Computed values

When the product complex (PC) for SiF3NH2 + NH3 → SiF2(NH2)2 + HF (protolysis, gas phase) (singlet) is calculated with ωB97X-D3(BJ), the H-F distance (bond that the reaction forms) is 0.96 Å and the H-F Mayer bond order (bond that the reaction forms) is 0.87.